r2SCAN+rVV10 predicts that BaS2 in No. 15 has a mean Bader charge on barium atoms of 1.49 e and a mean Bader charge on sulfur atoms of -0.75 e.